[GGA-PBEsol] (11-20) InBNSb surface (space group P3m1), film thickness 3.6 Å: ionization energy = 4.55 eV
[GGA-PBE] Ge3Si (space group P63mc), (10-10) surface, 3.5 Å film, hydrogen-capped: ionization energy = 4.92 eV
[HSEsol] (100) ordered Si0.5Ge0.5O2 surface (space group P2_1), film thickness 4.4 Å: ionization energy = 9.75 eV
[rev-vdW-DF2] SnGeSSe, 2D form (remark: doubtful): ionization energy = 4.64 eV